Simulation summary

With r2SCAN, we obtain for a Zn atom (bonded to 4 O; 3.99 Å from the defect) at an O vacancy holding two H (charge +2; as one H on metal and a hydroxyl; the missing O was bonded to 2 In and 1 Zn; nearest metals Zn at 1.9 Å, In at 2.0 Å, In at 2.0 Å, In at 3.2 Å and Zn at 3.9 Å) in amorphous indium zinc oxide with an atomic In:Zn ratio of 1:2 (remark: such values missed their lab check; a learned potential made the glass) a ⁶⁷Zn quadrupole coupling constant (C_Q) of 20.7 MHz and a quadrupole asymmetry parameter η of 0.65. With LAK on r²SCAN geometries, we obtain for a Zn atom (neighbours O at 1.93, 1.98 and 2.00 Å; H at 1.62 Å; nearest metal Zn at 2.72 Å; 1.62 Å from the defect) at an O vacancy holding one H (charge -1; as H on metal; the missing O was bonded to 1 Ga and 3 Zn; nearest metals Zn at 1.9 Å, Zn at 2.0 Å, Ga at 2.1 Å, Zn at 2.7 Å and Ga at 2.8 Å) in amorphous phase of In-Ga-Zn-O with 1:3:6 cation stoichiometry (remark: such values missed their lab check; a learned potential made the glass; metals trap two of the electrons, and in HSE06 such forms are almost never as stable as charge +1; the sign means little, as η is near 1) a ⁶⁷Zn quadrupole coupling constant (C_Q) of -17.2 MHz and a quadrupole asymmetry parameter η of 0.94. Calculations on a Zn atom (neighbours O at 1.95, 1.99, 2.00 and 2.24 Å; nearest metal Zn at 2.76 Å; 3.96 Å from the defect) at an O vacancy (charge +2; the missing O was bonded to 2 Ga and 2 Zn; nearest metals Ga at 1.9 Å, Zn at 2.2 Å, Zn at 2.3 Å, Ga at 3.3 Å and Zn at 3.6 Å) in amorphous gallium zinc oxide with an atomic Ga:Zn ratio of 1:1 with HSE06 on r²SCAN geometries (remark: such values missed their lab check; a learned potential made the glass; includes a lasting rearrangement of the glass; the sign means little, as η is near 1) yield a ⁶⁷Zn quadrupole coupling constant (C_Q) of 24.7 MHz and a quadrupole asymmetry parameter η of 0.93. With HSE06 on r²SCAN geometries, we obtain for a Zn atom (bonded to 4 O; 3.76 Å from the defect) at an O vacancy (charge 0; the missing O was bonded to 1 Ga and 2 Zn; nearest metals Ga at 1.5 Å, Zn at 1.5 Å, Zn at 1.9 Å, Ga at 3.0 Å and Zn at 3.3 Å) in amorphous gallium zinc oxide with an atomic Ga:Zn ratio of 1:2 (remark: such values missed their lab check; a learned potential made the glass) a ⁶⁷Zn quadrupole coupling constant (C_Q) of 14.4 MHz. Calculations on a Zn atom (bonded to 4 O and 1 H; to 4 O without the defect; 1.87 Å from the defect) at an O vacancy with one H 2.1 Å away (charge -1; as H on metal; the missing O was bonded to 1 Ga and 3 Zn; the metals nearest to the vacant site are Ga at 1.5 Å, Zn at 1.7 Å, Zn at 1.8 Å, Zn at 2.0 Å and Zn at 3.3 Å) in amorphous In-Ga-Zn oxide (In:Ga:Zn = 1:1:2) with LAK on r²SCAN geometries (remark: such values missed their lab check; a learned potential made the glass; it may ionize in a larger cell; metals trap two of the electrons, and in HSE06 such forms are almost never as stable as charge +1) yield a ⁶⁷Zn quadrupole coupling constant (C_Q) of -11.7 MHz. With r²SCAN with semicore states, we obtain for a Zn atom (bonded to 4 O at 1.84 to 2.07 Å) in amorphous In-Zn oxide (In:Zn = 1:5) (defect-free, quenched sample 3) (remark: such values missed their lab check; a learned potential made the glass) a ⁶⁷Zn quadrupole coupling constant (C_Q) of 32.8 MHz. Calculations on a Zn atom (bonded to 4 O; 3.86 Å from the defect) at an O vacancy (charge 0; the missing O was bonded to 2 In and 1 Zn; nearest metals Zn at 1.2 Å, In at 1.9 Å, In at 2.1 Å, Zn at 3.2 Å and Zn at 3.4 Å) in amorphous indium zinc oxide with an atomic In:Zn ratio of 1:3 with r2SCAN (remark: such values missed their lab check; a learned potential made the glass) yield a ⁶⁷Zn quadrupole coupling constant (C_Q) of -21.6 MHz and a quadrupole asymmetry parameter η of 0.47. Calculations on a Zn atom (bonded to 4 O at 1.98 to 2.05 Å) in amorphous phase of In-Ga-Zn-O with 5:1:3 cation stoichiometry (non-defective cell, melt-quench realization 5) with r²SCAN with semicore states (remark: such values missed their lab check; a learned potential made the glass; the sign means little, as η is near 1) yield a ⁶⁷Zn quadrupole coupling constant (C_Q) of 16.8 MHz. With r²SCAN with semicore states, we obtain for a Zn atom (bonded to 4 O at 1.89 to 2.20 Å) in amorphous gallium zinc oxide with an atomic Ga:Zn ratio of 1:5 (non-defective cell, melt-quench realization 3) (remark: such values missed their lab check; a learned potential made the glass; the sign means little, as η is near 1) a ⁶⁷Zn quadrupole coupling constant (C_Q) of 28.4 MHz. With HSE06 on r²SCAN geometries, we obtain for a Zn atom (bonded to 4 O; to 5 O without the defect; 2.85 Å from the defect) at an O vacancy holding two H (charge 0; as two H on metals; the missing O was bonded to 2 In and 2 Zn; nearest metals In at 2.2 Å, In at 2.2 Å, Zn at 2.4 Å, Zn at 3.1 Å and Zn at 3.1 Å) in amorphous In-Ga-Zn oxide (In:Ga:Zn = 2:1:3) (remark: such values missed their lab check; a learned potential made the glass) a ⁶⁷Zn quadrupole coupling constant (C_Q) of -17.8 MHz. With LAK on r²SCAN geometries, we obtain for a Zn atom (bonded to 5 O; 3.46 Å from the defect) at interstitial H (charge -1; as H on metal; nearest metals In at 1.8 Å, Zn at 2.2 Å, Zn at 2.5 Å, In at 2.7 Å and In at 3.0 Å) in amorphous indium zinc oxide with an atomic In:Zn ratio of 2:1 (remark: such values missed their lab check; a learned potential made the glass; usually not the lowest form at this charge; includes a lasting rearrangement of the glass) a ⁶⁷Zn quadrupole coupling constant (C_Q) of 13.7 MHz. Calculations on a Zn atom (bonded to 4 O; 3.48 Å from the defect) at an O vacancy holding one H (charge -1; as H on metal; the missing O was bonded to 1 In and 2 Zn; nearest metals Zn at 1.7 Å, In at 1.9 Å, Zn at 2.0 Å, Zn at 3.1 Å and Zn at 3.4 Å) in amorphous indium zinc oxide with an atomic In:Zn ratio of 1:1 with HSE06 on r²SCAN geometries (remark: such values missed their lab check; a learned potential made the glass; it may ionize in a larger cell; metals trap two of the electrons, and in HSE06 such forms are almost never as stable as charge +1) yield a ⁶⁷Zn quadrupole coupling constant (C_Q) of 34.9 MHz. Calculations on a Zn atom (bonded to 4 O at 1.92 to 2.14 Å) in amorphous phase of In-Ga-Zn-O with 1:1:4 cation stoichiometry (non-defective cell, melt-quench realization 6) with LAK on r²SCAN geometries (remark: such values missed their lab check; a learned potential made the glass) yield a ⁶⁷Zn quadrupole coupling constant (C_Q) of 22.0 MHz. Calculations on a Zn atom (bonded to 4 O at 1.91 to 2.04 Å) in amorphous In-Ga-Zn oxide (In:Ga:Zn = 5:1:6) (defect-free, quenched sample 5) with LAK on r²SCAN geometries (remark: such values missed their lab check; a learned potential made the glass) yield a ⁶⁷Zn quadrupole coupling constant (C_Q) of 17.0 MHz. Calculations on a Zn atom (bonded to 4 O; 3.55 Å from the defect) at an O vacancy (charge +2; the missing O was bonded to 1 In, 1 Ga and 1 Zn; nearest metals Ga at 2.0 Å, Zn at 2.3 Å, In at 2.8 Å, Ga at 3.1 Å and Zn at 3.1 Å) in amorphous phase of In-Ga-Zn-O with 1:4:1 cation stoichiometry with r2SCAN (remark: such values missed their lab check; a learned potential made the glass; includes a lasting rearrangement of the glass; the sign means little, as η is near 1) yield a ⁶⁷Zn quadrupole coupling constant (C_Q) of -20.2 MHz and a quadrupole asymmetry parameter η of 0.97. With HSE06 on r²SCAN geometries, we obtain for a Zn atom (bonded to 5 O; 3.91 Å from the defect) at an O vacancy holding one H (charge -1; as H on metal; the missing O was bonded to 2 Ga and 2 Zn; nearest metals Ga at 1.6 Å, Zn at 1.7 Å, Zn at 2.0 Å, Ga at 2.5 Å and Zn at 3.4 Å) in amorphous InGaZnO4 quenched at 3 K/ps (remark: such values missed their lab check; a learned potential made the glass; it may ionize in a larger cell; metals trap two of the electrons, and in HSE06 such forms are almost never as stable as charge +1) a ⁶⁷Zn quadrupole coupling constant (C_Q) of 16.0 MHz.